With HSEsol, we obtain for CuPb$_4$K$_7$I$_{16}$ [Pm] a volume of 46.3 A^3/atom.
Calculations on TiFeCoSi [R-3m] with r2SCAN meta-GGA yield a volume of 11.5 A^3/atom.